HSE06 predicts that Fr<sub>2</sub>PtH<sub>2</sub> (#139) has a mean electron mass of 0.33 electron masses.
r2SCAN gives CaPb<sub>2</sub>SnTe<sub>3</sub>S (#6) a mean electron mass of 0.31 electron masses.
HSE06 predicts that Li<sub>2</sub>ZnSiS<sub>2</sub>Te<sub>2</sub> (#5) (remark: doubtful) has a mean electron mass of 0.32 electron masses.
HISS+SOC predicts that Pb5CdS6 (P-3m1) (remark: doubtful) has a mean electron mass of 0.29 electron masses.
r2SCAN+D3(BJ)-ATM+SOC gives HfPt<sub>4</sub>S<sub>4</sub>Se<sub>6</sub> (#8) a mean electron mass of 0.54 electron masses.
LDA predicts that Sc<sub>2</sub>Sb<sub>2</sub>Se<sub>3</sub>Te<sub>3</sub> (#8) has a mean electron mass of 0.36 electron masses.
r2SCAN predicts that Cd2SnSe4 (Fmm2) has a mean electron mass of 0.18 electron masses.
rVV10 predicts that an ultrathin sheet of Cu<sub>2</sub>MoSe<sub>4</sub> (#121) (2 layers) has a mean electron mass of 0.91 electron masses.
r2SCAN+rVV10 gives Ca<sub>2</sub>Zn<sub>2</sub>S<sub>3</sub>O (#25) a mean electron mass of 0.31 electron masses.
r2SCAN predicts that Zn<sub>2</sub>AgF<sub>5</sub> (#63) has a mean electron mass of 0.46 electron masses.
MS1 gives BaPb<sub>4</sub>TeS<sub>4</sub> (#44) a mean electron mass of 0.38 electron masses.
r2SCAN+rVV10 predicts that NiSe<sub>6</sub>F<sub>2</sub> (#12) (remark: doubtful) has a mean electron mass of 1.22 electron masses.
r2SCAN gives CuHg<sub>2</sub>BS<sub>4</sub> (#82) a mean electron mass of 0.10 electron masses.
PBEsol predicts that SrGe<sub>2</sub>O<sub>5</sub> (#2) has a mean electron mass of 0.33 electron masses.
HSE12s gives cadmium dibromide (#166) a mean electron mass of 0.30 electron masses.
HSEsol gives an ultrathin sheet of HgHI (#1) (2 layers) a mean electron mass of 0.29 electron masses.
r2SCAN+D4 gives an ultrathin sheet of SrH<sub>2</sub>S<sub>2</sub> (#164) (4 layers) a mean electron mass of 0.68 electron masses.
r2SCAN gives Ba<sub>4</sub>Mg<sub>4</sub>AsP<sub>3</sub>O<sub>2</sub> (#38) a mean electron mass of 0.24 electron masses.
rVV10 gives an ultrathin sheet of ordered Sr<sub>0.5</sub>Ca<sub>0.5</sub>I<sub>2</sub> (#10) (2 layers) (remark: doubtful) a mean electron mass of 0.55 electron masses.
vdW-DF3-opt1 predicts that HfPt2S6 (R-3) has a mean electron mass of 1.02 electron masses.
PBEsol predicts that CsTiO6I (C2) has a mean electron mass of 0.77 electron masses.
r2SCAN predicts that BeCdZnTe<sub>3</sub> (#156) has a mean electron mass of 0.14 electron masses.
PBEsol gives Na4In4As3P (P1) (remark: doubtful: the gap is so narrow that the bands may be inverted) a mean electron mass of 0.09 electron masses.
r2SCAN gives InAlTe<sub>3</sub> (#14) a mean electron mass of 0.55 electron masses.